First-principles data

At the DFT-PBEsol level, a sulfur-for-chlorine substitution (SCl) in ClH3K4 (No. 65) (1 in 8) shows a theoretical maximum bandgap in the neighbourhood of the Fermi energy of 3.528 eV and a theoretical HOMO-LUMO energy gap ΔEHL of 0.000 eV.